Task: estimate the LDA result for Cd substituting for Sn in RhSn2 (I4/mcm) (1 in 16) (remark: doubtful: it includes the strain energy of another functional's geometry).
Answer: ΔE_sub 0.48 eV